First-principles data

amorphous oxide of Ga and Zn in the atomic ratio 5:1, O atom (bonded to 2 Ga and 1 Zn at 1.82 to 1.99 Å) (the lower in coupling of 2 such), quenched, defect-free, sample ID 3
functional: r2SCAN meta-GGA
remark: such values missed their lab check; a learned potential made the glass
nuclear quadrupole coupling constant C_Q of ¹⁷O: 5.73 MHz
EFG tensor asymmetry: 0.46

amorphous InGaZnO_x (In/Ga/Zn molar ratio 2/1/3), Ga atom (neighbours O at 1.85, 1.92, 1.96, 1.99 and 2.00 Å; nearest metal Zn at 2.85 Å), quenched, defect-free, sample ID 6
functional: r2SCAN meta-GGA
remark: not checked against measurements; a learned potential made the glass
Ga 1s binding energy shift in the initial-state approximation, relative to the Ga mean in the pristine film: -0.29 eV

Ge(100)-(2×1), with one H on each dimer atom, etch step (*Ge)2(*GeH)Ge(OH) + HF(g) → (*Ge)(*GeH)GeF(OH) + *GeH (HF breaking the Ge-Ge back bond), 1.28 nm² cell
functional: transition-state theory on RPBE//r²SCAN+rVV10
remark: r2SCAN+rVV10 missed its lab check on barriers
base-10 logarithm of the reaction rate in s⁻¹ per unoccupied site, starting from the gaseous reactant at 1 Torr and 25 °C: -21.3
base-10 logarithm of the reaction rate in s⁻¹ per unoccupied site, starting from the gaseous reactant at 1 Torr and 250 °C: -11.2
base-10 logarithm of the reaction rate in s⁻¹ per unoccupied site, starting from the gaseous reactant at 1 Torr and 600 °C: -5.7
log10 of the elementary-step rate constant in s⁻¹ from the adsorbed state at T = 25 °C: -15.6
log10 of the elementary-step rate constant in s⁻¹ from the adsorbed state at T = 250 °C: -3.7

hydroxylated m-ZrO$_{2}$(001) (7.5 bridging OH nm⁻²), reaction O-H* + Ta(NtBu)(NEt2)3 → O-Ta(NtBu)(NEt2)2* + HNEt2 (first ligand exchange), slab model with a 1.07 nm² lateral cell
functional: HSE06-D3(BJ)//r²SCAN+rVV10
remark: r2SCAN+rVV10 missed its lab check on barriers; a lower path may exist; the path ends above the lowest product, and the step's own rise may be far lower
overall activation energy, largest rise from any state to a later one, with desorption included: 0.77 eV

amorphous oxide of Ga and Zn in the atomic ratio 2:1, O atom (bonded to 2 Ga and 1 Zn; 3.27 Å from the defect) at an O vacancy (charge 0; the missing O was bonded to 2 Ga and 1 Zn; nearest metals Ga at 1.6 Å, Zn at 1.8 Å, Ga at 2.3 Å, Ga at 2.5 Å and Zn at 3.4 Å)
functional: HSE06 on r²SCAN geometries
remark: such values missed their lab check; a learned potential made the glass
nuclear quadrupole coupling constant C_Q of ¹⁷O: 4.92 MHz

amorphous oxide of Ga and Zn in the atomic ratio 1:1, Zn atom (bonded to 3 O and 1 H; to 4 O without the defect; 1.82 Å from the defect) at an O vacancy holding two H (charge 0; as two H on metals; the missing O was bonded to 1 Ga and 2 Zn; nearest metals Ga at 1.8 Å, Zn at 2.0 Å, Zn at 2.1 Å, Zn at 2.8 Å and Zn at 3.7 Å)
functional: r2SCAN meta-GGA
remark: not checked against measurements; a learned potential made the glass; with the core hole its sign may differ
Zn 1s binding energy shift in the initial-state approximation, relative to the Zn mean in the pristine film: 0.36 eV
Zn 1s BE shift (initial state only, same atom, defective minus pristine): 1.17 eV

single molybdenum atom adsorbed on the Si-terminated (101) facet of C11b-structured MoSi$_{2}$, unreconstructed surface, lowest-energy termination
functional: r²SCAN + transition-state theory with r²SCAN vibrations
remark: this method missed its lab check on pure metals' adatoms; this ideal face wouldn't be stable in equilibrium; may not be converged with the cell's size
log10(δD_s / cm³ s⁻¹) at 100 °C along [010], stoichiometric crystal: -50.7
log10(δD_s / cm³ s⁻¹) at 300 °C along [010], stoichiometric crystal: -36.1
log10(δD_s / cm³ s⁻¹) at 400 °C along [010], stoichiometric crystal: -32.1

initially adsorbate-free Mo(110) slab with H added at an areal density of 14.3 nm⁻², recoil ejection of H from the surface, topmost H, bonded to 3 Mo atoms of the slab, initial velocity along the outward normal, 0.84 nm² supercell, T = 0 K
functional: r²SCAN molecular dynamics
remark: this method missed its lab check on differences between elements' cohesive energies; from the kinematics of one elastic head-on hit from behind, so not a sputtering threshold
min. He ion impact energy for threshold recoil: 5.00 eV
min. Ne ion impact energy for threshold recoil: 17.7 eV
min. Ar ion impact energy for threshold recoil: 33.5 eV
min. Kr ion impact energy for threshold recoil: 68.5 eV
min. Xe ion impact energy for threshold recoil: 106 eV
minimum incident electron energy to transfer the threshold recoil energy: 1.48 keV

monoclinic Ga$_{2}$O$_{3}$, Ca–Be defect pair (Ca$_{\mathrm{Ga}}$–Be$_{\mathrm{Ga}}$), charge 0, at a 6-fold site of Ga and a 4-fold site of Ga, C1 symmetry, atom: the defect's Be, with 4 O as neighbours
functional: r2SCAN meta-GGA
largest eigenvalue of the on-site force-constant matrix (all other atoms held fixed): 21.3 eV/Å²
self-force constant along the middle principal axis with the rest of the lattice frozen: 18.6 eV/Å²
on-site IFC (softest axis, other atoms fixed): 7.03 eV/Å²

sapphire (Al$_{2}$O$_{3}$), Mg–Cl defect pair (Mg$_{\mathrm{Al}}$–Cl$_{\mathrm{O}}$), charge +1, spin 1/2, about C1 symmetry, nucleus: Al with 6 O at 1.82 to 2.03 Å, 1.86 Å from the atom with the most spin
functional: PBEsol on HSE06 geometries
remark: this charge is never the stable one; the isotropic part lacks core polarization
a$_{iso}$(²⁷Al): -18.7 MHz
axial part b of the aluminum-27 hyperfine interaction (A∥ = A$_{iso}$ + 2b): 0.51 MHz

Si on Ga's site with added H near the interface of Al2O3 on GaN(0001), 6.1 Å into the GaN from interface 1, the Ga face, (0001), of GaN against Al2O3
functional: HSE06 hybrid DFT
remark: one site in one model; the passivant doesn't stay bonded at the defect; this method missed its lab check
(+2/0) charge transition level above the VBM of GaN: 2.43 eV

amorphous oxide of In and Zn in the atomic ratio 1:5, hydroxyl's O at interstitial H (charge -1; with two electrons trapped on metals)
functional: LAK on r²SCAN geometries
remark: such values missed their lab check; a learned potential made the glass; most sites may ionize in a larger cell; some sites include a lasting rearrangement of the glass; most sites are probably less stable than at charge +1
absolute value of C_Q(¹⁷O), averaged over 24 sites: 5.21 MHz
smallest magnitude of C_Q = e²qQ/h for ¹⁷O among 24 sites: 3.31 MHz
¹⁷O C_Q magnitude (max of 24 sites): 7.35 MHz
SD (1σ) of abs(C_Q) for ¹⁷O over 24 sites: 1.12 MHz
site-averaged magnitude of C_Q for ¹⁷O coordinated to 1 In and 2 Zn (8 sites): 4.77 MHz
⟨abs(C_Q)⟩ of ¹⁷O over 3 sites bonded to 2 Zn: 5.62 MHz

HfO$_{4}$Zr (Pc), Sc–Mg defect pair (Sc$_{\mathrm{Hf}}$–Mg$_{\mathrm{Hf}}$), defect with net charge -1 in the polar orthorhombic polymorph, (001) planes occupied alternately by hafnium and zirconium
functional: r2SCAN meta-GGA
Q_O (Bader, single atom at r = 1.0 Å from the defect centre): -0.78 e
Q_O (Bader, single atom at r = 1.7 Å from the defect centre): -0.76 e
Q_O (Bader, single atom at r = 2.0 Å from the defect centre): -1.32 e
Q_O (Bader, single atom at r = 2.5 Å from the defect centre): -1.33 e
Q_O (Bader, single atom at r = 2.7 Å from the defect centre): -1.34 e
Q_Zr (Bader, single atom at r = 2.9 Å from the defect centre): 2.65 e

Al$_{2}$La (Fd$\bar{3}$m), random substitution of lanthanum by aluminum, c = 5.9/100 per lattice site, or 18% relative to La sites only
functional: r²SCAN on PBEsol geometries
approximate percentage of the projected density of states at E$_{F}$ on La atoms: 66 %
approximate percentage of the projected density of states at E$_{F}$ on Al atoms: 34 %

hydroxylated monoclinic HfO2(-111), with 2.3 terminal OH and 2.3 bridging OH per nm², band of the O-H stretch of OH bonded to two Hf (3 modes per cell) at the reacting site before the step O-H* + O-Hf(OH)3* → (O)2Hf(OH)2* + H2O (earlier: HfCl4 binds at O-H and loses Cl as HCl, then H2O replaces the grafted group's Cl with OH, releasing HCl (three times)), 1.3 nm² cell
functional: rev-vdW-DF2
remark: not checked against measurements
I$_{IR}$ per cell (E ⊥ surface): 4.7 km/mol

(2×1)-reconstructed Si(100) surface with one H per dimer atom, of which 1.7 per nm² are then replaced with Br, recoil ejection of SiBr from the surface, recoil group: whole SiBr, direction: outward normal, Si-Si bonds to surface: 3, depth of group's Si below highest atom: 2.08 Å, cell: 1.18 nm², temperature: 0 K
functional: PBEsol on r²SCAN geometries
remark: the same calculation in r2SCAN missed its lab check on differences between elements' cohesive energies
unrelaxed removal energy of neutral SiBr (all atoms fixed): 6.42 eV